First-principles data

With r2SCAN+D3(BJ), we obtain for monoclinic Ca4MgZnO6 (C2/m, No. 12) (remark: doubtful: it includes the strain energy of another functional's geometry) an enthalpy of mixing ΔH_mix from the P-3m1 end members Ca2ZnO3 and Ca2MgO3 of 0.047 meV per atom.